MACE-MPA-0 (machine-learned potential) gives a neutral O interstitial in Hf3ZrO8 in I-42m (24-atom cell, from the pure elements) a formation energy of 2.18 eV. SevenNet-0+D3(BJ) (machine-learned potential) gives a neutral Bi-on-Ga antisite defect (site 1 of 2) in BiGa₂LaO₆ in R3 (pure-element reservoirs, 30-atom supercell) a formation energy of 3.39 eV. PET-OMat-S (machine-learned potential) gives a neutral Ga vacancy (site 2 of 2) in Ga2InN3 in P3m1 (24-atom cell, from the pure elements) a formation energy of 6.48 eV. LDA gives a neutral Li interstitial in LiBiF6 in R-3 (32-atom cell, from the pure elements) (remark: doubtful: it includes the strain energy of another functional's geometry) a formation energy of -5.31 eV. PBE predicts that neutral H in an interstitial position in CrSi₂ (chromium disilicide) in I4/mmm (27-atom simulation cell, Cr-rich chemical potentials) has a formation energy of 1.34 eV. LDA predicts that a neutral O vacancy (next to 2 Hf and 1 Sn) in SnHfO4 in Cmmm (24-atom cell, from the pure elements) (remark: doubtful: it includes the strain energy of another functional's geometry) has a formation energy of 5.15 eV. PET-MAD-S 1.6 (machine-learned potential) gives a neutral Ti vacancy defect in AlGaTi₂ in Pmmm (pure-element reservoirs, 32-atom supercell) a formation energy of 1.91 eV. PW91 gives a neutral Ge vacancy defect (site 1 of 3) in Ge₃Si₁₁ in Cm (56-atom simulation cell, Ge-rich chemical potentials) (remark: doubtful: it includes the strain energy of another functional's geometry) a formation energy of 3.08 eV. r2SCAN predicts that a neutral Al vacancy (site 3 of 4) in InAl2N3 in P3m1 (48-atom cell, from the pure elements) has a formation energy of 9.25 eV. PET-OMat-S (machine-learned potential) predicts that a neutral Ti vacancy defect in H₂TiZr in Pmmm (pure-element reservoirs, 32-atom supercell) has a formation energy of 2.05 eV. PBE gives a neutral As vacancy in wurtzite GaAs in P63mc (36-atom cell, As-rich) (remark: doubtful: it includes the strain energy of another functional's geometry) a formation energy of 2.74 eV. revPBE predicts that a neutral Si-on-Sn antisite defect in C₆Si₅Sn in P3m1 (pure-element reservoirs, 48-atom supercell) (remark: doubtful: it includes the strain energy of another functional's geometry) has a formation energy of -3.76 eV. MACE-MPA-0 (machine-learned potential) predicts that a neutral Si vacancy defect in CN₄Si₂ in Aea2 (pure-element reservoirs, 28-atom supercell) has a formation energy of 10.24 eV. r2SCAN gives a neutral As vacancy defect (site 2 of 2) in As₂Ga₃Sb in P3m1 (pure-element reservoirs, 24-atom supercell) (remark: doubtful: it includes the strain energy of another functional's geometry) a formation energy of 3.43 eV. r2SCAN predicts that a neutral Sb-on-Ga antisite defect in GaSb (gallium antimonide) in I-4m2 (32-atom simulation cell, Ga-rich chemical potentials) has a formation energy of 0.16 eV. r2SCAN gives a neutral Zn-on-Mg antisite defect in MgO₄Zn₃ in P3m1 (pure-element reservoirs, 32-atom supercell) a formation energy of 2.44 eV. MACE-MPA-0 (machine-learned potential) predicts that a neutral Li interstitial in InAlN2 in R-3m (under -0.5% of biaxial strain in the (0001) plane (on the ordered crystal's own axes), 28-atom cell, from the pure elements) has a formation energy of 2.07 eV. PBEsol gives a neutral C interstitial in δ-TiH2 in Fm-3m (48-atom cell, Ti-rich) a formation energy of 1.86 eV. vdW-DF predicts that a neutral As vacancy (site 1 of 6) in In2GaAs3 in Cm (36-atom cell, from the pure elements) (remark: doubtful: it includes the strain energy of another functional's geometry) has a formation energy of 1.74 eV. revTPSS gives a neutral Mg-on-Mn antisite defect in MgMnO₃ in R-3 (pure-element reservoirs, 40-atom supercell) (remark: doubtful: it includes the strain energy of another functional's geometry) a formation energy of 1.77 eV. PBE+D3(BJ) gives a neutral Ge vacancy (4-fold site) in Ge3Si3N8 in R-3m (28-atom cell, from the pure elements) (remark: doubtful: it includes the strain energy of another functional's geometry) a formation energy of 8.24 eV. RPBE predicts that a neutral In-on-Bi antisite defect in AsBiGaIn in Pmm2 (+2.4% equibiaxial strain parallel to (100) ({100} of the underlying tetragonal lattice), 32-atom simulation cell, pure elements as reservoirs) (remark: doubtful: it includes the strain energy of another functional's geometry) has a formation energy of 0.14 eV. PBEsol gives a neutral Ag vacancy in SrAg2Ge2 in I4/mmm (25-atom cell, from the pure elements) a formation energy of 1.02 eV. SevenNet-0 (machine-learned potential) predicts that a neutral Cu-on-Ag antisite defect in AgAl₃Cu in P3m1 (pure-element reservoirs, 30-atom supercell) has a formation energy of -0.34 eV.